formula & space group & system & method & remark & result \\
\hline
Al$_5$W & P6$_3$22 & point defect Hf$_{W}$, 1 in 6 & HSE06 & - & substitution energy 0.1 eV \\
Fe5Ni6Si & C2/m & neutral Ni vacancy (next to 7 Fe, 4 Ni and 1 Si), 24-atom cell & PBEsol & - & mean outward NN displacement Δr around the defect -0.026 Å; greatest distance moved by any host atom 0.080 Å \\
CoZrGe & P4/nmm & - & HSE06 & - & calculated bandgap energy 0.0 eV \\
NbSe$_5$ & Cmcm & - & r2SCAN & doubtful: it includes the strain energy of another functional's geometry & heat of formation -0.5 eV atom⁻¹ \\